Simulation summary

Q: What does DFT-LDA give for neutral V$_{\mathrm{Se}}$ in Hg$_2$ZnSeTe$_2$ (space group P3m1) (simulation box of 24 atoms)?
A: The calculated energy of the lowest unoccupied state relative to the highest occupied state is 0.000 eV.

Task: estimate the GW (G₀W₀@r2SCAN) result for Ni substituting for Ga in Ga2SiO5 (space group Cmcm) (25% Ni).
Answer: calculated energy of the lowest unoccupied state relative to the highest occupied state 1.730 eV

Q: What does HSE06 hybrid DFT give for Ni substituting for Rh in RhTe6I3 (space group R-3c) (1 in 4)?
A: The calculated energy of the lowest unoccupied state relative to the highest occupied state is 0.301 eV, the total spin moment m$_s$ of the cell is 1 μB and the maximum spin magnetic moment on a single atom is 1.066 μB.

Task: estimate the HSE06 hybrid DFT result for Te$_{\mathrm{Zn}}$ (site 1 of 2) in α-zinc orthovanadate (1 of 6 replaced).
Answer: calculated energy of the lowest unoccupied state relative to the highest occupied state 1.408 eV, total spin moment m$_s$ of the cell 2 μB and maximum spin magnetic moment on a single atom 0.945 μB

Task: estimate the HISS result for rock-salt SnSe (space group Fm-3m).
Answer: calculated energy of the lowest unoccupied state relative to the highest occupied state 0.079 eV

Task: estimate the OFR2 result for Bi$_{\mathrm{Si}}$ in B20 iron monosilicide (1 of 16 replaced) (remark: doubtful: the moment doesn't fit the electron count, so bands are partly filled on this k-mesh).
Answer: calculated energy of the lowest unoccupied state relative to the highest occupied state 0.000 eV

Task: estimate the optPBE-vdW result for Fe substituting for Ge in LiNbO3-type ZnGeO3 (space group R3c) (1 in 8).
Answer: calculated energy of the lowest unoccupied state relative to the highest occupied state 0.000 eV

Q: What does PBEsol+SOC give for neutral V$_{\mathrm{In}}$ in GdCu$_4$In (space group F-43m) (simulation box of 24 atoms)?
A: The calculated energy of the lowest unoccupied state relative to the highest occupied state is 0.000 eV.

Q: What does optB88-vdW give for neutral V$_{\mathrm{Sn}}$ in ordered Sn$_{0.5}$Si$_{1.5}$GeC (space group C2) (simulation box of 32 atoms)?
A: The calculated energy of the lowest unoccupied state relative to the highest occupied state is 0.000 eV.

Task: estimate the DD-RSH-CAM result for neutral V$_{\mathrm{Cl}}$ (2-fold site) in potassium germanium chloride (KGeCl$_3$) (space group P-1) (simulation box of 30 atoms).
Answer: calculated energy of the lowest unoccupied state relative to the highest occupied state 3.566 eV, total spin moment m$_s$ of the cell 1 μB and maximum spin magnetic moment on a single atom 0.312 μB

Task: estimate the HSE06 hybrid DFT result for As$_{\mathrm{Se}}$ (site 2 of 2) in ordered MoS$_{0.5}$SeTe$_{0.5}$ (space group R3m) (1 of 8 replaced).
Answer: calculated energy of the lowest unoccupied state relative to the highest occupied state 0.000 eV

Q: What does HSE06 hybrid DFT give for Tl$_{\mathrm{Sn}}$ (next to 4 Si) in ordered Sn$_{0.375}$Ge$_{0.375}$Si$_{0.25}$ (space group Pmm2) (1 of 12 replaced)?
A: The calculated energy of the lowest unoccupied state relative to the highest occupied state is 0.000 eV.

Q: What does DFT-LDA give for neutral V$_{\mathrm{Hf}}$ in HfSeH$_2$ (space group R3m) (simulation box of 32 atoms)?
A: The calculated energy of the lowest unoccupied state relative to the highest occupied state is 0.000 eV.

Task: estimate the DFT (PBEsol) result for Ir$_{\mathrm{Ga}}$ in rock-salt gallium nitride (space group Fm-3m) (1 of 27 replaced).
Answer: calculated energy of the lowest unoccupied state relative to the highest occupied state 0.000 eV

Q: What does HISS give for a neutral Sn vacancy (site 1 of 2) in Sn3GeO8 (space group C222) (36-atom cell)?
A: The calculated energy of the lowest unoccupied state relative to the highest occupied state is 1.717 eV, the total spin moment m$_s$ of the cell is 4 μB and the maximum spin magnetic moment on a single atom is 0.821 μB.

Q: What does DFT-LDA give for Al substituting for Si (next to 4 C) in GeSi5C5Sn (space group P2) (1 in 10)?
A: The calculated energy of the lowest unoccupied state relative to the highest occupied state is 0.000 eV.